DFT results

N/Cu(100), the most weakly bound atom of an adsorbed layer of 5.1 N atoms/nm² (3 per cell), with the others left on the surface, most stable site by rev-vdW-DF2 (remark: metastable, as a structure with two adatoms bonded lies lower) => vibrational wavenumber of N in the frozen host (lowest of its three modes) 212 1/cm, frequency ν of the second stiffest of the three localized N modes with the host held fixed 514 1/cm, ν_max(N) (highest of 3 modes, fixed host) 754 1/cm
atomic N on the tetragonal WSi2(112) surface terminated by Si, the most weakly bound atom of an adsorbed layer of 4.8 N atoms/nm² (4 per cell), with the others left on the surface, most stable site by rev-vdW-DF2 => vibrational wavenumber of N in the frozen host (lowest of its three modes) 408 1/cm, frequency ν of the second stiffest of the three localized N modes with the host held fixed 484 1/cm, ν_max(N) (highest of 3 modes, fixed host) 889 1/cm
subsurface interstitial N under the Si/Ti-terminated C54-TiSi2(131) surface, axes a < b < c, the most weakly bound atom of an adsorbed layer of 9.5 N atoms/nm² (7 per cell), with the others left on the surface, most stable site up to 2.15 Å deep by rev-vdW-DF2 (remark: the layer reconstructs the surface, and other reconstructions may be lower) => vibrational wavenumber of N in the frozen host (lowest of its three modes) 437 1/cm, frequency ν of the second stiffest of the three localized N modes with the host held fixed 525 1/cm, ν_max(N) (highest of 3 modes, fixed host) 695 1/cm